Calculated properties

Within r²SCAN, Y2ZrPd3Al3 (Amm2) is found to have a partial DOS of Y 4d states at EF per eV and Y atom of 0.81, a partial DOS of Zr 4d states at EF per eV and Zr atom of 1.04, a partial DOS of Pd 4d states at EF per eV and Pd atom of 0.17 and a partial DOS of Al 3p states at EF per eV and Al atom of 0.61.
Zr4Ir2N (Fd-3m) was studied in r²SCAN, where its partial DOS of Zr 4d states at EF per eV and Zr atom equals 0.78, its partial DOS of Ir 5d states at EF per eV and Ir atom equals 0.55 and its partial DOS of N 2p states at EF per eV and N atom equals 0.065.
Within r²SCAN, PdAg3 (I4/mmm) is found to have a partial DOS of Pd 4d states at EF per eV and Pd atom of 0.20 and a partial DOS of Ag 4d states at EF per eV and Ag atom of 0.044.
Within r²SCAN, NdSe2 (P4/nmm) is found to have a partial DOS of Nd 5d states at EF per eV and Nd atom of 0.048 and a partial DOS of Se 4p states at EF per eV and Se atom of 0.18.
Within r²SCAN, ScTa2Mn9 (R-3m) is found to have a partial DOS of Sc 3d states at EF per eV and Sc atom of 0.55, a partial DOS of Ta 5d states at EF per eV and Ta atom of 0.74 and a partial DOS of Mn 3d states at EF per eV and Mn atom of 0.50.
Within r²SCAN, SmNiGa2 (Cmmm) is found to have a partial DOS of Sm 5d states at EF per eV and Sm atom of 0.70, a partial DOS of Ni 3d states at EF per eV and Ni atom of 0.48, a partial DOS of Ga 4s states at EF per eV and Ga atom of 0.018 and a partial DOS of Ga 4p states at EF per eV and Ga atom of 0.37.
Within r²SCAN, ScCoNiSn (F-43m) is found to have a partial DOS of Sc 3d states at EF per eV and Sc atom of 0.34, a partial DOS of Co 3d states at EF per eV and Co atom of 0.091, a partial DOS of Ni 3d states at EF per eV and Ni atom of 0.23, a partial DOS of Sn 5s states at EF per eV and Sn atom of 0.009 and a partial DOS of Sn 5p states at EF per eV and Sn atom of 0.12.
Within r²SCAN, HfTi (Cmcm) is found to have a partial DOS of Hf 5d states at EF per eV and Hf atom of 0.64 and a partial DOS of Ti 3d states at EF per eV and Ti atom of 0.89.
Within r²SCAN, Ti3Co5B2 (P4/mbm) is found to have a partial DOS of Ti 3d states at EF per eV and Ti atom of 0.58, a partial DOS of Co 3d states at EF per eV and Co atom of 0.28 and a partial DOS of B 2p states at EF per eV and B atom of 0.14.
YNi4P2 (R-3m) was studied in r²SCAN, where its partial DOS of Y 4d states at EF per eV and Y atom equals 0.41, its partial DOS of Ni 3d states at EF per eV and Ni atom equals 0.70 and its partial DOS of P 3p states at EF per eV and P atom equals 0.34.
LaZnIn3 (I4mm) was studied in r²SCAN, where its partial DOS of La 5d states at EF per eV and La atom equals 0.31, its partial DOS of La 4f states at EF per eV and La atom equals 0.11, its partial DOS of Zn 3d states at EF per eV and Zn atom equals 0.004, its partial DOS of In 5s states at EF per eV and In atom equals 0.038 and its partial DOS of In 5p states at EF per eV and In atom equals 0.14.
Within r²SCAN, BaCu4As2 (Cmmm) is found to have a partial DOS of Ba 5d states at EF per eV and Ba atom of 0.31, a partial DOS of Cu 3d states at EF per eV and Cu atom of 0.19, a partial DOS of As 4s states at EF per eV and As atom of 0.015 and a partial DOS of As 4p states at EF per eV and As atom of 0.61.
Within r²SCAN, La2MnPt4Ge3 (P-4m2) is found to have a partial DOS of La 5d states at EF per eV and La atom of 0.58, a partial DOS of La 4f states at EF per eV and La atom of 0.069, a partial DOS of Mn 3d states at EF per eV and Mn atom of 0.31, a partial DOS of Pt 5d states at EF per eV and Pt atom of 0.27, a partial DOS of Ge 4s states at EF per eV and Ge atom of 0.030 and a partial DOS of Ge 4p states at EF per eV and Ge atom of 0.33.
Ba2Pt4Ga3Si (P-4m2) was studied in r²SCAN, where its partial DOS of Ba 5d states at EF per eV and Ba atom equals 0.51, its partial DOS of Pt 5d states at EF per eV and Pt atom equals 0.35, its partial DOS of Ga 4s states at EF per eV and Ga atom equals 0.088, its partial DOS of Ga 4p states at EF per eV and Ga atom equals 0.47 and its partial DOS of Si 3p states at EF per eV and Si atom equals 0.77.
Nb2RhPt6 (C2/m) was studied in r²SCAN, where its partial DOS of Nb 4d states at EF per eV and Nb atom equals 0.44, its partial DOS of Rh 4d states at EF per eV and Rh atom equals 0.66 and its partial DOS of Pt 5d states at EF per eV and Pt atom equals 0.41.
Within r²SCAN, Sc3Rh4 (R-3) is found to have a partial DOS of Sc 3d states at EF per eV and Sc atom of 0.23 and a partial DOS of Rh 4d states at EF per eV and Rh atom of 0.67.
LaCuAl2Si (I4mm) was studied in r²SCAN, where its partial DOS of La 5d states at EF per eV and La atom equals 0.38, its partial DOS of La 4f states at EF per eV and La atom equals 0.11, its partial DOS of Cu 3d states at EF per eV and Cu atom equals 0.052, its partial DOS of Al 3p states at EF per eV and Al atom equals 0.14 and its partial DOS of Si 3p states at EF per eV and Si atom equals 0.27.
ScTi2Ru3 (P4/mmm) was studied in r²SCAN, where its partial DOS of Sc 3d states at EF per eV and Sc atom equals 0.27, its partial DOS of Ti 3d states at EF per eV and Ti atom equals 0.26 and its partial DOS of Ru 4d states at EF per eV and Ru atom equals 0.15.
ScFeB4 (Pbam) was studied in r²SCAN, where its partial DOS of Sc 3d states at EF per eV and Sc atom equals 0.24, its partial DOS of Fe 3d states at EF per eV and Fe atom equals 0.86 and its partial DOS of B 2p states at EF per eV and B atom equals 0.087.
Within r²SCAN, Zr6Rh2N (C2/m) is found to have a partial DOS of Zr 4d states at EF per eV and Zr atom of 0.98, a partial DOS of Rh 4d states at EF per eV and Rh atom of 0.43 and a partial DOS of N 2p states at EF per eV and N atom of 0.073.
Within r²SCAN, Ca2Pd3PtAl4 (P-4m2) is found to have a partial DOS of Ca 3d states at EF per eV and Ca atom of 0.39, a partial DOS of Pd 4d states at EF per eV and Pd atom of 0.22, a partial DOS of Pt 5d states at EF per eV and Pt atom of 0.31 and a partial DOS of Al 3p states at EF per eV and Al atom of 0.53.
Within r²SCAN+rVV10, AgBi2SnS5 (Cmc2_1) is found to have a partial DOS of Ag 4d states at EF per eV and Ag atom of 0.071, a partial DOS of Bi 6s states at EF per eV and Bi atom of 0.004, a partial DOS of Bi 6p states at EF per eV and Bi atom of 0.18, a partial DOS of Sn 5s states at EF per eV and Sn atom of 0.54, a partial DOS of Sn 5p states at EF per eV and Sn atom of 0.18 and a partial DOS of S 3p states at EF per eV and S atom of 0.23.
Within r²SCAN, AuCu3-type LuGa3 is found to have a partial DOS of Lu 5d states at EF per eV and Lu atom of 0.44, a partial DOS of Lu 4f states at EF per eV and Lu atom of 0.008, a partial DOS of Ga 4s states at EF per eV and Ga atom of 0.13 and a partial DOS of Ga 4p states at EF per eV and Ga atom of 0.25.
Ca2FeO4 (Cmce) was studied in r²SCAN+U, where its partial DOS of Ca 3d states at EF per eV and Ca atom equals 0.006, its partial DOS of Fe 3d states at EF per eV and Fe atom equals 0.11 and its partial DOS of O 2p states at EF per eV and O atom equals 0.078.
Within r²SCAN, La2Pd3InGa4 (P-4m2) is found to have a partial DOS of Ga 4p states at EF per eV and Ga atom of 0.52.
La2ZnGa10 (I4/mmm) was studied in r²SCAN, where its partial DOS of La 5d states at EF per eV and La atom equals 0.33, its partial DOS of La 4f states at EF per eV and La atom equals 0.14, its partial DOS of Zn 3d states at EF per eV and Zn atom equals 0.011, its partial DOS of Ga 4s states at EF per eV and Ga atom equals 0.059 and its partial DOS of Ga 4p states at EF per eV and Ga atom equals 0.16.
Within r²SCAN+rVV10, AuH3SI3 (Pc) is found to have a partial DOS of Au 5d states at EF per eV and Au atom of 0.12, a partial DOS of H 1s states at EF per eV and H atom of 0.00, a partial DOS of S 3p states at EF per eV and S atom of 0.002 and a partial DOS of I 5p states at EF per eV and I atom of 0.12.
Within r²SCAN, HfNi4Ga (F-43m) is found to have a partial DOS of Hf 5d states at EF per eV and Hf atom of 0.32, a partial DOS of Ni 3d states at EF per eV and Ni atom of 0.59, a partial DOS of Ga 4s states at EF per eV and Ga atom of 0.029 and a partial DOS of Ga 4p states at EF per eV and Ga atom of 0.45.
Y4AsSe3 (I4/mmm) was studied in r²SCAN, where its partial DOS of Y 4d states at EF per eV and Y atom equals 0.68, its partial DOS of As 4s states at EF per eV and As atom equals 0.004, its partial DOS of As 4p states at EF per eV and As atom equals 0.080 and its partial DOS of Se 4p states at EF per eV and Se atom equals 0.064.
Within r²SCAN, ScNiB2 (Pnma) is found to have a partial DOS of Sc 3d states at EF per eV and Sc atom of 0.56, a partial DOS of Ni 3d states at EF per eV and Ni atom of 0.40 and a partial DOS of B 2p states at EF per eV and B atom of 0.17.
La5BiTe4 (I4/mmm) was studied in r²SCAN+rVV10, where its partial DOS of La 5d states at EF per eV and La atom equals 0.87, its partial DOS of La 4f states at EF per eV and La atom equals 0.21, its partial DOS of Bi 6s states at EF per eV and Bi atom equals 0.003, its partial DOS of Bi 6p states at EF per eV and Bi atom equals 0.094, its partial DOS of Te 5s states at EF per eV and Te atom equals 0.004 and its partial DOS of Te 5p states at EF per eV and Te atom equals 0.071.
Within r²SCAN, Ti5Co4Ga (P4/mmm) is found to have a partial DOS of Ti 3d states at EF per eV and Ti atom of 0.69, a partial DOS of Co 3d states at EF per eV and Co atom of 0.16, a partial DOS of Ga 4s states at EF per eV and Ga atom of 0.005 and a partial DOS of Ga 4p states at EF per eV and Ga atom of 0.052.